DFT results

When SrLaFeO4 in #107 is calculated with PBE, the PBE magnetic polarization μ_0M is 0.00 T.
When K2ReBr2Cl4 in #87 is calculated with PBE, the PBE magnetic polarization μ_0M is 0.00 T.
We ran PBE on NaMn2As2 in I4/mmm and found that its PBE magnetic polarization μ_0M is 0.00 T.
We ran PBE on tetragonal Sr2FeOsO6 and found that its PBE magnetic polarization μ_0M is 0.00 T.